DFT results

- Sc4NiRu (P4/mmm): r2SCAN closest Sc–Ni contact distance 2.71 Å, closest Sc–Ru contact distance 2.73 Å
- Bi2Mg (C2/m, No. 12): r2SCAN+rVV10 closest Mg–Bi contact distance 3.04 Å, minimum Bi–Bi interatomic distance 3.10 Å
- MnRu5V6 (Immm, No. 71): r2SCAN closest V–Mn contact distance 2.53 Å, closest V–Ru contact distance 2.56 Å
- Ca2Fe(PO4)2·2H2O (P-1): r2SCAN+U closest H–O contact distance 0.99 Å, closest P–O contact distance 1.52 Å, closest Fe–O contact distance 2.14 Å, closest Ca–O contact distance 2.32 Å
- AlHfIr (P-62m, No. 189): r2SCAN closest Ir–Al contact distance 2.54 Å, closest Hf–Ir contact distance 2.78 Å
- GeNbY (P4/nmm, No. 129): r2SCAN closest Nb–Ge contact distance 2.77 Å, closest Y–Ge contact distance 2.97 Å
- C2H9N4O5P (P-1, No. 2): r2SCAN+rVV10 closest H–N contact distance 1.01 Å, closest H–O contact distance 1.01 Å, closest C–O contact distance 1.23 Å, closest C–N contact distance 1.32 Å, closest P–O contact distance 1.51 Å
- Nd2S5Sn (Pbam, No. 55): r2SCAN closest Sn–S contact distance 2.58 Å, closest Nd–S contact distance 2.80 Å
- C10H11NO2 (P-1, No. 2): r2SCAN+rVV10 closest H–N contact distance 1.02 Å, closest C–H contact distance 1.08 Å, closest C–O contact distance 1.23 Å, closest C–N contact distance 1.37 Å, minimum C–C interatomic distance 1.39 Å
- C28H26N4S4 (P-1, No. 2): r2SCAN+rVV10 closest C–H contact distance 1.09 Å, closest C–N contact distance 1.16 Å, minimum C–C interatomic distance 1.37 Å, closest C–S contact distance 1.73 Å
- As2Sr5 (C2/c, No. 15): r2SCAN+rVV10 closest Sr–As contact distance 3.14 Å
- InIrSn3 (Pmma, No. 51): r2SCAN closest Ir–Sn contact distance 2.72 Å, closest Ir–In contact distance 2.78 Å
- V2CoRh (P4/mmm): r2SCAN closest V–Co contact distance 2.59 Å, closest V–Rh contact distance 2.59 Å
- β-PdZn (P4/mmm, No. 123): r2SCAN closest Pd–Zn contact distance 2.64 Å
- CuNi (P-3m1, No. 164): r2SCAN minimum Ni–Ni interatomic distance 2.43 Å, minimum Cu–Cu interatomic distance 2.49 Å
- Al4Ca3Cu (Pmmn, No. 59): r2SCAN closest Cu–Al contact distance 2.52 Å, closest Ca–Cu contact distance 2.87 Å
- In2MgPt3 (P2/m, No. 10): r2SCAN closest Mg–Pt contact distance 2.79 Å, closest Pt–In contact distance 2.81 Å
- Co4ScTi (F-43m, No. 216): r2SCAN minimum Co–Co interatomic distance 2.40 Å, closest Sc–Co contact distance 2.82 Å, closest Ti–Co contact distance 2.82 Å
- LuMnF6 (I4/mmm): r2SCAN+U closest Mn–F contact distance 1.87 Å, closest Lu–F contact distance 2.09 Å
- AlBaSi2 (Pnma, No. 62): r2SCAN minimum Si–Si interatomic distance 2.41 Å, closest Al–Si contact distance 2.47 Å, closest Ba–Si contact distance 3.35 Å
- CrVO4-type AlO4P: r2SCAN closest P–O contact distance 1.51 Å, closest Al–O contact distance 1.81 Å
- AgO6Te2 (P-31m, No. 162): r2SCAN closest Te–O contact distance 2.00 Å, closest Ag–O contact distance 2.51 Å
- BeCoI4 (I-4, No. 82): r2SCAN+U+rVV10 closest Be–I contact distance 2.42 Å, closest Co–I contact distance 2.61 Å
- NaLiMoO4 (Cmcm): r2SCAN closest Mo–O contact distance 1.77 Å, closest Li–O contact distance 1.92 Å, closest Na–O contact distance 2.38 Å
- LaRhY2 (Cmcm, No. 63): r2SCAN closest La–Rh contact distance 2.85 Å, closest Y–Rh contact distance 2.89 Å
- TiCoIn5 (P4/mmm): r2SCAN closest Co–In contact distance 2.68 Å, minimum In–In interatomic distance 2.93 Å, closest Ti–In contact distance 3.06 Å
- Cl6GaKU (P-31c, No. 163): r2SCAN+U closest U–Cl contact distance 2.64 Å, closest Ga–Cl contact distance 2.99 Å, closest K–Cl contact distance 3.18 Å
- GaNiZn (Pmmm, No. 47): r2SCAN closest Ni–Ga contact distance 2.41 Å, closest Ni–Zn contact distance 2.47 Å
- AsBiCa2Cs2 (P4mm, No. 99): r2SCAN+rVV10 closest Ca–As contact distance 2.99 Å, closest Ca–Bi contact distance 3.19 Å, closest Cs–Bi contact distance 3.80 Å, closest Cs–As contact distance 3.85 Å
- GeN5NbTb2 (Cmc2_1, No. 36): r2SCAN closest Ge–N contact distance 1.84 Å, closest Nb–N contact distance 1.97 Å, closest Tb–N contact distance 2.39 Å
- CFe2Ga2Sc2 (C2/m, No. 12): r2SCAN closest Fe–C contact distance 1.86 Å, closest Sc–C contact distance 2.32 Å, closest Fe–Ga contact distance 2.44 Å
- CoGaMo (F-43m, No. 216): r2SCAN closest Co–Ga contact distance 2.42 Å, closest Mo–Co contact distance 2.42 Å